| Formula | Space group | System | Functional | Volume [Å³/atom] |
|---|---|---|---|---|
| SeO<sub>2</sub>Cl<sub>2</sub> | #43 | at 2 GPa | r²SCAN+D3(BJ) | 19.8 |
| AgV<sub>2</sub>Te<sub>4</sub> | #156 | - | rev-vdW-DF2 | 24.0 |